2H-WS2 (P63/mmc): theory against experiment

Lattice thermal conductivity at 300 K. Calculations give 133.8 W/(m K) with r2SCAN+rVV10, 95.94 W/(m K) with Boltzmann equation in PET-MAD, on a structure that the potential relaxed and DFT didn't, by the Boltzmann equation in a learned potential, 151 W/(m K) with Boltzmann equation in the hybrid HSE06+D3, by the Boltzmann equation in HSE06, 121 W/(m K) with rev-vdW-DF2, 127.4 W/(m K) with PET-OMat-S+D3(BJ) (machine-learned potential), 128.3 W/(m K) with PET-OMAD-S+D3(BJ) (machine-learned potential), 134.9 W/(m K) with Boltzmann equation in r2SCAN+D4, 134.8 W/(m K) with Boltzmann equation in r2SCAN+rVV10, 134.1 W/(m K) with r2SCAN+D3(BJ) and 104.5 W/(m K) with rVV10. Measurements give 53 W/(m K) (thermal conductivity, bilayer).

Cohesive energy. Calculations give 5.9 eV/atom with AFQMC on cohesion (with the RPA's size correction), 5.77 eV/atom with r2SCAN+rVV10 and 5.53 eV/atom with DFT (r2SCAN). Measurements give 5.71 eV per atom (heats of formation) and 5.78 eV per atom.